Calculated properties

Crystal	Symmetry	System	Theory	Remark	Result
MFM capacitor at 0 V (ferroelectric: Pca21 Hf0.5Zr0.5O2 (111), both electrodes: Pt (111))	-	6 cation planes thick, ordered alloy, fcc Pt strained to fit the film, abrupt single-domain model, polarization counted from cubic fluorite, with 1 O removed for each outermost cation at its top interface, polarized away from the top interface	r²SCAN+rVV10	not checked against measurements	out-of-plane electric field in the film (negative if it opposes the polarization) 5.1 MV/cm
α-cristobalite SiO2(101) slab bearing 4.9 single silanols (≡Si-OH) per square nanometer of surface	-	band of the Hf-O stretch of OH bonded to Hf (mixed with the motion of the slab's own bonds; the highest in wavenumber of 3 such; one mode per cell) at the reacting site before the step Hf-O-H* + GaMe3 → Hf-O-GaMe2* + CH4 (earlier: HfCl4 binds at O-H and loses Cl as HCl, then H2O replaces the grafted group's Cl with OH, releasing HCl (three times)), cell area 1.6 nm²	r²SCAN+rVV10	such values missed their lab check in r2SCAN+rVV10; less sure, as it couples to atoms that were held	harmonic wavenumber 702 cm-1; harmonic wavenumber with D in place of H 677 cm-1
hydroxylated α-Al2O3(1-102), with 4.1 terminal OH and 4.1 bridging OH per nm²	-	band of the antisymmetric Si-C stretch of CH3 bonded to Si (mixed with the rock of CH3 bonded to Si; one mode per cell) at the reacting site after the step O-H* + SiMe3(NMe2) → O-SiMe3* + HNMe2, 1.2 nm² cell	rev-vdW-DF2	such values missed their lab check in r2SCAN+rVV10; the product may have lower forms	harmonic wavenumber 671 cm-1
VN	P-6m2	interstitial Fe	DFT (r2SCAN)	-	Bader charge of Fe 0.05 e; magnetic moment of Fe 0 μB; relaxation volume 15.2 Å³; shortest Fe-N distance 1.70 Å; shortest Fe-V distance 2.14 Å
an antiparallel bilayer of GaSe-type AlSe on SnS2 in AbC BaaB stacking	-	sites lettered from the bottom, anions in capitals, strained to a common lattice	HSE06 on r²SCAN+rVV10 geometries	not checked against measurements	valence band maximum relative to the vacuum above (at 0.33 of the way from Γ to K) -6.354 eV; share of the valence band maximum on layer 1 from the bottom 6 %; share of the valence band maximum on layer 2 from the bottom 94 %; conduction band minimum relative to the vacuum above (at M) -5.007 eV; share of the conduction band minimum on layer 1 from the bottom 99 %; share of the conduction band minimum on layer 2 from the bottom 1 %
otherwise H-covered Si(110)	-	band of the antisymmetric Ge-H stretch of GeH3 bonded to Ge (2 modes per cell) at the reacting site after the step GeH4(g) → GeH3* + H* (at two bonded surface atoms (bare Ge and bare Ge)), 1.3 nm² cell	rev-vdW-DF2	the product may have lower forms	harmonic wavenumber (intensity-weighted mean) 2073 cm-1
H-passivated Ge(001)-(2×1)	-	reaction GeH3SiH3(g) + H* → SiH3* + GeH4(g) (exchange with a surface group; the molecule's Si atom gives one of its own H atoms to the leaving group, and takes the surface's) at a surface Ge atom, 2.56 nm² surface cell	transition-state theory on RPBE//r²SCAN+rVV10	not checked against measurements; a higher saddle may lie on the way; a lower path may exist	log10 of the rate of crossing the barrier in s⁻¹ (from the gas at 1 Torr, per free site, 300 °C) -22.1; log10 of the rate of crossing the barrier in s⁻¹ (from the gas at 1 Torr, per free site, 400 °C) -18.3; log10 of the rate of crossing the barrier in s⁻¹ (from the gas at 1 Torr, per free site, 500 °C) -15.5
Ir	Fm-3m	adsorbed atomic F on the (111) surface, unreconstructed, with the B step (close-packed, with a triangular microfacet), on the vicinal (332) surface with terraces 12.5 Å wide, one F per 8.1 Å of step, with F in the terrace's middle, bonded to 1 Ir of the terrace	DFT (PBEsol)	converged only to about 0.04 eV	change in the work function from the clean surface's 0.32 eV